According to optB86b-vdW, rhombohedral silver bismuth selenide in R-3m has a net moment of 0.00 μB/atom.
At the r2SCAN level, monoclinic EuB2O2S2 in C2/c (remark: the magnetic order is undecided) shows a net moment of 1.00 μB/atom.